{"compound": "LuHfMnNi2", "space_group": "Pmmm", "system": "1 + 1 superlattice", "method": "r²SCAN", "average nearest-neighbor distance around Lu (CN = 15) [Å]": 3.064}